tetragonal InZrSc (I4mm)
functional: DFT-r2SCAN
formation energy: -0.36 eV/atom

trigonal Zn$_{2}$CaSe$_{3}$ (P3m1)
functional: DFT-PBEsol
formation energy: -0.94 eV/atom

monoclinic Y$_{3}$LaTe$_{4}$F$_{4}$ (P2/m)
functional: PET-MAD-S 1.6 (machine-learned potential)
formation energy: -2.86 eV/atom

orthorhombic Au$_{5}$Fe (Cmmm)
functional: r2SCAN+rVV10
formation energy: 0.07 eV/atom

orthorhombic Al$_{2}$NP (Pmn2$_{1}$)
functional: DFT-PBEsol
formation energy: -0.78 eV/atom

tetragonal SnHg$_{3}$SeTe$_{3}$ (P4/mmm)
functional: PET-OMAD-S (machine-learned potential)
formation energy: -0.12 eV/atom

Y2Cu3Si (R-3m)
functional: DFT-HSE06
formation energy: -0.33 eV/atom

SrMg5P4 (P-3m1)
functional: TPSS
remark: doubtful: it includes the strain energy of another functional's geometry
formation energy: -0.89 eV/atom

orthorhombic Cd$_{6}$SeTe$_{5}$ (Pmm2)
functional: DFT-HSE06
formation energy: -0.62 eV/atom

Li2NbPO6 (R-3)
functional: DFT-PBEsol
formation energy: -2.34 eV/atom

rhombohedral ZnRh$_{2}$Sr (R$\bar{3}$m)
functional: r2SCAN+D3(BJ)-ATM
formation energy: -0.32 eV/atom

monoclinic Sn$_{2}$O$_{3}$ (ditin trioxide) (C2/m)
functional: rVV10
formation energy: -1.57 eV/atom

trigonal Bi$_{4}$S$_{4}$ICl$_{3}$ (P3m1)
functional: vdW-DF3-opt2
remark: doubtful: it includes the strain energy of another functional's geometry
formation energy: -0.74 eV/atom

rhombohedral V$_{2}$WC$_{2}$ (R$\bar{3}$m)
functional: DFT-r2SCAN
formation energy: -0.33 eV/atom

cubic RhV (Pm$\bar{3}$m)
functional: RPA@PBEsol
remark: doubtful: it includes the strain energy of another functional's geometry
formation energy: -0.25 eV/atom

monoclinic ZnHg$_{2}$CdTe$_{4}$ (Pm)
functional: DFT-PBEsol
formation energy: -0.25 eV/atom

Cd4SSe2Te (R3m)
functional: rev-vdW-DF2
remark: doubtful: it includes the strain energy of another functional's geometry
formation energy: -0.53 eV/atom

orthorhombic Au$_{3}$AgBa$_{4}$As$_{2}$P$_{2}$ (Imm2)
functional: DFT-HSE06
remark: doubtful: it includes the strain energy of another functional's geometry
formation energy: -0.97 eV/atom

trigonal Cu$_{2}$BaSrAs$_{2}$ (P$\bar{3}$m1)
functional: DFT-PBEsol
formation energy: -0.79 eV/atom

tetragonal ordered In$_{0.6}$Al$_{0.4}$Sb (I$\bar{4}$m2)
functional: PBEsol+D3
remark: doubtful: it includes the strain energy of another functional's geometry
formation energy: -0.07 eV/atom

Cs4KCuO2Te (P4/mmm)
functional: MS0
remark: doubtful: it includes the strain energy of another functional's geometry
formation energy: -1.12 eV/atom

tetragonal Nb$_{4}$Ta$_{3}$ (I4/mmm)
functional: PET-OMat-S (machine-learned potential)
formation energy: 0.00 eV/atom

triclinic CuSc$_{3}$O$_{6}$ (P$\bar{1}$)
functional: DFT-PBEsol
formation energy: -2.85 eV/atom

rhombohedral Zn$_{4}$CdO$_{2}$Te$_{3}$ (R3m)
functional: SevenNet-l3i5 (machine-learned potential)
formation energy: -0.57 eV/atom

orthorhombic ordered In$_{1.5}$Al$_{0.5}$P (Ibam)
functional: DFT (LDA)
remark: doubtful: it includes the strain energy of another functional's geometry
formation energy: -0.03 eV/atom

tetragonal Mg$_{4}$Co$_{2}$Fe (I4/mmm)
functional: MACE-MPA-0 (machine-learned potential)
formation energy: 0.27 eV/atom

monoclinic SnAuNaSe$_{2}$ (P2/c)
functional: OFR2
formation energy: -0.51 eV/atom

orthorhombic AlGaPSb (Pmm2)
functional: PET-MAD-S 1.6 (machine-learned potential)
formation energy: -0.36 eV/atom

orthorhombic NiIrWV (Pmmm)
functional: r2SCAN+rVV10
formation energy: -0.27 eV/atom

trigonal In$_{2}$Cu$_{3}$Ni (P$\bar{3}$m1)
functional: SCAN+rVV10
formation energy: 0.00 eV/atom

tetragonal GaVZr (I4/mmm)
functional: DFT-HSE06
formation energy: -0.45 eV/atom

orthorhombic Pd$_{3}$TaTi$_{2}$Ge$_{3}$ (Amm2)
functional: DFT-HSE06
formation energy: -0.70 eV/atom